DFT results

formula & symmetry & case & functional & remark & result \\
\hline
rhombohedral MoGeO$_2$ & #166 & (11$\bar{2}$0) surface, 5.6 Å film & DFT-HSE06 & - & work function 4.3 eV \\
hexagonal Ni$_3$Pt & #194 & - & MACE-MPA-0 (machine-learned potential) & - & volume 12 Å³/atom \\
VWRu & - & (100)-oriented film, about 8 Å thick & rev-vdW-DF2 & - & work function 4.3 eV \\
tetragonal tribarium silicate & #140 & substitutional Ti on the Ba site (Ti$_{Ba}$) (8-fold site), 1 in 12 & BEEF-vdW & - & substitution energy 2.8 eV \\
monoclinic Mg$_2$Ge$_2$P$_3$Sb & #5 & - & DFT-PBEsol & - & energy of formation -0.2 eV/atom \\
triclinic NaAuPbTe$_2$ & #2 & neutral Te monovacancy (V$_{Te}$), 30-atom cell, from the pure elements & r2SCAN+SOC & doubtful: it includes the strain energy of another functional's geometry & defect formation energy 1.7 eV \\
monoclinic In$_2$GaPAs$_2$ & #6 & substitutional Sn on the As site (Sn$_{As}$) (site 4 of 4), 1 in 8 & DFT-r2SCAN & - & substitution energy 1.7 eV \\
monoclinic Hf$_3$ZrC$_2$N$_2$ & #12 & - & PET-OMAD-S (machine-learned potential) & - & volume 12 Å³/atom \\